1. zincblende GaAs in #216, zinc dopant on a gallium site neighboring a silicon dopant on an arsenic site, charge -1, spin 1/2, about C3v symmetry: PBEsol on HSE06 geometries integrated spin density summed over all As sites 0.47 electrons, integrated spin density summed over all Ga sites 0.16 electrons, integrated spin density summed over all Si sites 0.27 electrons, integrated spin density summed over all Zn sites 0.10 electrons
2. Ge(100)-(2×1) with coadsorbed OH and H (one pair per dimer, all OH along one edge of the dimer row), band of the N-C stretch of CH3 bonded to N (mixed with the C-C stretch of CH3 bonded to C; the lower in wavenumber of 2 such; one mode per cell) at the reacting site after the step O-H* + Hf(NEtMe)4 → O-Hf(NEtMe)3* + HNEtMe, 1.3 nm² cell: rev-vdW-DF2 (remark: the product may have lower forms) harmonic frequency ω 1007 cm-1
3. hafnon (HfSiO4), cobalt dopant on a hafnium site, charge -3, spin 1, about C2v symmetry, nucleus: Si with 4 O at 1.59 to 1.64 Å, 3.77 Å from the atom with the most spin, mean of 2 alike: PBEsol on HSE06 geometries (remark: the isotropic part lacks core polarization) isotropic hyperfine interaction with the ²⁹Si nucleus -1.44 MHz, ²⁹Si anisotropic hyperfine parameter b (with A∥ = a + 2b) -0.37 MHz
4. alpha-Al2O3 in #167, hydrogen at an interstitial site neighboring a zinc dopant on an aluminum site, charge +2, spin 1, about C1 symmetry, nucleus: Al with 6 O at 1.82 to 2.00 Å, 3.25 Å from the atom with the most spin: HSE06 (remark: the isotropic part lacks core polarization) isotropic component of the aluminum-27 hyperfine interaction -12.9 MHz, ²⁷Al anisotropic hyperfine constant b (A∥ = a + 2b) 0.58 MHz
5. aqueous SiH2(GeH3)-GeH3 + OH⁻ reaction (Si–Ge cleavage, SiGe cluster model), 4 further explicit waters, etchant at 1 mol/L, an alternative to the lowest path found, direct path with no adduct: ωB97M-V/C-PCM//B3LYP-D4 (remark: this method missed its lab check; ωB97M-V's barriers for Ge and SiGe are far above those from measured etch rates) Δ‡G at 25 °C (greatest increase from the reactants or any preceding local minimum) 54.8 kJ mol⁻¹
6. SiF2N(CH3)2* dissociation into N(CH3)2* + SiF2* on the silicon-terminated (210) surface of HfSi (b < c < a setting): harmonic transition-state theory on optB88-vdW//rev-vdW-DF2 (remark: the same calculation in rev-vdW-DF2 missed its lab check on barriers) log10(k_f/s⁻¹) at 200 °C 6.8, log10(k_f/s⁻¹) at 300 °C 8.1, log10(k_f/s⁻¹) at 400 °C 9.0, log10 of the reverse rate coefficient in s⁻¹ per surface site at 300 °C, for unit coverages of the reacting species 11.6
7. wurtzite GaN in #186, tin dopant on a gallium site neighboring a manganese dopant on a gallium site, charge +1, spin 2, about C1 symmetry, nucleus: Mn with 4 N at 1.94 to 2.06 Å, part of the defect and with the most spin: HSE06 (remark: transition-metal guests' couplings missed their lab check; the orbital term is left out, and may be large) principal value of A(⁵⁵Mn) with the smallest absolute value -45.2 MHz, manganese-55 hyperfine tensor eigenvalue with the second-largest absolute value -106 MHz, ⁵⁵Mn principal hyperfine coupling constant (largest in magnitude) -127 MHz, ⁵⁵Mn A_iso (core-polarisation contribution) -235 MHz
8. TaH3(cyclo[CCHCHCHCH])Cp adsorbed on N-terminated ε-TaN(10-11): rev-vdW-DF2 (remark: this method missed its lab check; an adsorbate's ring lies on the surface, and has nearly left its metal) E_f [reference phases: Ta(s), CH4(g), H2(g)] 5.75 eV
9. W(110), with half a layer of O in threefold hollows (2×1), N atom (in C6H18HfN3; bonded to 2 C and Hf, and to W of the surface) of the adsorbed product of the step Hf(NMe2)4 → Hf(NMe2)3* + NMe2*, coverage 0.88 per nm²: PBEsol ΔSCF on r2SCAN+rVV10 geometries (remark: not checked against measurements; the product may have lower forms) vacuum-referenced N 1s binding-energy shift (work function of the adsorbate-free surface added) vs. N bonded to 2 C and Hf in gas-phase tetrakis(dimethylamino)hafnium 0.52 eV
10. beta-Si3N4, nitrogen vacancy neighboring a carbon dopant on a silicon site, on the N site with 3 Si neighbours at a mean 1.74 Å, net spin 1 μB at charge -2 and 0 μB at charge -3, in a metastable form at charge -3: r²SCAN (remark: the same atoms are lower as another defect) mass-weighted displacement ΔQ between charge states -2 and -3 1.52 amu^½ Å, largest atomic displacement between the -2 and -3 charge states 0.22 Å
11. amorphous mixed oxide of indium, gallium and zinc in the atomic proportions 5:1:6, O atom (of a hydroxyl; neighbours Zn at 2.05 Å (which has 4 O), In at 2.18 Å (6 O), In at 2.22 Å (5 O); H at 1.020 Å; 1.02 Å from the defect) at interstitial H (charge +1; as a hydroxyl; nearest metals Zn at 2.2 Å, In at 2.5 Å, Zn at 2.5 Å, In at 2.5 Å and In at 2.6 Å), 1 eV broadening, energy scale calibrated to ZnO's measured peak: r2SCAN with half a core hole (remark: not checked against measurements; a learned potential made the glass) O K-edge σ_abs at peak 1 of 2 0.50 Mb, maximum cross-section σ_max of O K-edge absorption peak 2 of 2 1.66 Mb
12. the reaction Ru(EtCp)2* → Ru(cyclo[C(CHCH3)CHCHCHCH])(EtCp)* + H* on Ru(0001) precovered with 3.8 CO per nm², 1.59 nm² cell: RPBE//rev-vdW-DF2 (remark: the reactant is unbound in this method, so this means little) barrier height from the adsorbed reactant to the transition state 0.79 eV
13. hydroxylated hexagonal La2O3(0001), with 10.0 OH per nm², C atom (in C4H10Al; bonded to 2 H, C and Al; one of 2 alike) of the adsorbed product of the step O-H* + AlEt3 → O-AlEt2* + C2H6, coverage 0.83 per nm²: PBEsol ΔSCF on r2SCAN+rVV10 geometries (remark: not checked against measurements; one of several forms of this termination; the surface is metastable, as it has a lower form; the product may have lower forms; a little less sure, as it converged slowly) core-level shift (CLS) of C 1s relative to carbon bonded to 2 H, one C and one Al in the free AlEt3 molecule -1.98 eV
14. 1,3-cyclohexadiene on Ir(111) at a precoverage of 2.9×10¹⁴ CH2CHCH2 cm⁻², 1.03 nm² cell, chd: 1,3-cyclohexadiene: rev-vdW-DF2 (remark: the layer rearranges into a higher form than its reference, and a lower one may exist) nearest-neighbour C_ads–Ir_surf distance 2.12 Å, maximum C-C bond length within the adsorbate 1.52 Å
15. interstitial O in a non-crystalline In-Ga-Zn mixed oxide (In:Ga:Zn = 2:1:2 by moles of metal), at a site where it rests at charge 0 as a peroxide ion, with O bonded to Zn at 1.95 Å, In at 2.14 Å, and O bonded to In at 2.17 Å, In at 2.34 Å, Fermi level at the conduction band minimum, against ½O2: HISS (remark: a learned potential made the glass; not checked against measurements, and a related check on crystals missed; a single hole may be bound too weakly; one site in one model) formation energy in charge state -1 0.17 eV
16. baddeleyite (ZrO2), zirconium self-interstitial, net spin 1 μB at charge +3 and 0 μB at charge +2: r²SCAN (remark: the host also self-traps holes; such barriers missed their lab check, and real ones can be far lower) classical hole-capture energy barrier from the crossing of the configuration-coordinate curves, initial charge +2 1.65 eV, Marcus hole-capture barrier, q = +2 1.68 eV